Simulation summary

DFT-PBEsol gives Zn2OS (space group I-42d) an elastic Debye temperature of 370.0 K.
MACE-MPA-0+D3(BJ) (machine-learned potential) gives YAgSTe (space group P2_1, no. 4) an elastic Debye temperature of 231.0 K.
DFT-PBEsol predicts that TiAuZnAl (space group P2/m, no. 10) has an elastic Debye temperature of 358.1 K.
PET-OMat-S (machine-learned potential) gives Sn4RuP4 (space group P1, no. 1) an elastic Debye temperature of 334.9 K.
hybrid DFT (HSE06) predicts that YCu2Si2 (space group Fmmm, no. 69) has an elastic Debye temperature of 494.4 K.
SevenNet-0 (machine-learned potential) gives Mg6Sc6Zr2Ti (space group Fmmm, no. 69) an elastic Debye temperature of 246.1 K.
DFT (r2SCAN) gives Ba6MgPbO2 (space group Fm-3m, no. 225) an elastic Debye temperature of 175.3 K.
hybrid DFT (HSE06) predicts that MgAlGaSnAs4 (space group I-4, no. 82) has an elastic Debye temperature of 311.7 K.